Computed values

At the HSE06 level, RhNbO4(100) (I41md, No. 109) (t_film = 10.1 Å) shows an electron affinity of 6.04 eV. According to LDA, the (010) surface of Pb4SnS5 (C2/m) (8.3 Å film) has an electron affinity of 3.69 eV. At the SG4 level, the point defect Hf_{Zr} in WC-type ZrTe (on 1 of 18 sublattice sites) shows a D(E) averaged from about 0.4 eV below to about 0.4 eV above EF of 0.270 states/eV per atom. At the r²SCAN+SOC level, the point defect Pt_{W}^{0} in Nb6WPt (I4/mmm, No. 139) (32-atom simulation cell) shows a D(E) averaged from about 0.4 eV below to about 0.4 eV above EF of 0.793 states/eV per atom. At the OFR2 level, a two-dimensional structure of Zr2TiMoSe8 (C2/m, No. 12) (2-layer-thick film) shows a workfunction of 5.23 eV. At the HISS level, the point defect Ge_{Bi} (next to 2 S and 4 Te) in a sheet of Bi2Sb4S4Te5 (on 1 of 4 sublattice sites) (remark: doubtful) shows an electron affinity of 5.25 eV. At the r2SCAN level, a neutral Mn-on-Pd antisite (site 3 of 3) in MnPd5 (Amm2) (36-atom cell) shows a D(E) averaged from about 0.4 eV below to about 0.4 eV above EF of 0.973 states/eV per atom, a spin polarization P close to the Fermi level of -1.09 %, a total spin magnetic moment of the cell of 5.307 Bohr magnetons and a maximum atom-resolved spin moment of 4.145 Bohr magnetons. According to HISS, Ba9Ga4(110) (I4/m, No. 87) (t_film = 9.4 Å) has a workfunction of 2.19 eV. At the r2SCAN level, a neutral Nb-on-In antisite in Nb3In (P4/mmm) (32-atom cell) shows a mean radial shift ⟨Δr⟩ of the defect's first neighbours (negative if inward) of -0.027 Å and a maximum host-atom displacement of 0.086 Å. At the r2SCAN level, RhCo2(100) (P4/nmm, No. 129) (t_film = 6.5 Å) (remark: doubtful) shows a workfunction of 4.43 eV. According to PBEsol, CsRbCaCl4(100) (I4mm, No. 107) (t_film = 13.3 Å) has an ionisation energy of 6.12 eV. At the SCAN+rVV10 level, Zr2MoAu(110) (P4/mmm, No. 123) (t_film = 4.8 Å) (remark: doubtful) shows a D(E) averaged from about 0.2 eV below to about 0.2 eV above EF of 0.824 states/eV per atom. At the r2SCAN level, a neutral Cu-on-Se antisite in KCuSe (P63/mmc) (24-atom cell, from the pure elements) (remark: doubtful) shows a defect formation enthalpy ΔHf of 4.59 eV. At the r2SCAN level, Ti3Co2Ni2Zn (Cm) (remark: doubtful) shows a mixing energy relative to Ti3Co4Zn and Ti3Ni4Zn in the R-3m structure of 14.44 meV per atom. According to r2SCAN, a neutral Rb interstitial in Rb3PoH (R-3m) (35-atom cell, from the pure elements) has a defect formation enthalpy ΔHf of 2.23 eV. At the HISS level, KSnFI2 (P21/m, No. 11) shows a calculated Eg (direct) of 3.602 eV and a direction-averaged hole mass mh (harmonic mean) of 1.080 m0.